Calculated properties

Task: estimate the ωB97M-V/SMD//B3LYP-D4 with 12 explicit outer waters and a learned potential's vibrations result for the aqueous conversion of [La(C3H2O4)(OH)(H2O)6] (square antiprismatic, singlet, ligand bound by 1 carboxyl O) to [La(C3H2O4)(OH)(H2O)6] (dodecahedral, singlet, ligand bound by 1 carboxyl O) (ligand, in any protonation state: malonate) (remark: not checked against measurements; unsure by about 10 kJ/mol).
Answer: standard free energy change ΔG° at 25 °C 8.0 kJ/mol

Task: estimate the harmonic transition-state theory on RPBE//rev-vdW-DF2 result for splitting of RuCl2(CO)3* into RuCl2(CO)2* and CO* on the (0001) face of ruthenium with preadsorbed boron at 23.6 × 10¹⁴ cm⁻² (simulation cell of 1.02 nm² in the surface plane) (remark: the surface itself rearranges; the layer has a lower arrangement that the search missed; the barrier may be too high, as the path starts above the reactants' lowest state; the saddle has no imaginary mode on a rigid slab; the search may have missed a lower arrangement of the layer; a lower path, on which other bonds change too, may exist; may be too fast, as any rise to the separated fragments isn't counted).
Answer: lg(k<sub>fwd</sub>/s⁻¹) at 200 °C 3.1, lg(k<sub>fwd</sub>/s⁻¹) at 300 °C 4.7 and lg(k<sub>fwd</sub>/s⁻¹) at 400 °C 5.8